r2SCAN+rVV10 with HSE06 band edges predicts that Fddd BaAu2P4(001) on P42/mnm TiO2(110) has a hole barrier from BaAu2P4 into TiO2 of 2.76 eV and an electron barrier from TiO2 into BaAu2P4 of 0.14 eV. r2SCAN meta-GGA gives BeCu2SiSe4 [I-42m] (remark: signs depend on the cell's orientation) an ionic Pockels coefficient r41 of 0.24 pm/V and an ionic Pockels coefficient r63 of 0.08 pm/V. r2SCAN with HSE06 band edges gives Mg_Cu in W2CuYO8 [P-1] (growth conditions most conducive to defect formation) (remark: further charges may be stable) an E_f(q = +1, EF = E_VBM) of -0.08 eV. r2SCAN+rVV10 with HSE06 band edges predicts that a Rb-on-Li antisite in tetragonal LiRb5O2Te [P4/mmm] (at the chemical potential limit most favorable to the defect) has an E_form (EF at midgap) of 0.80 eV.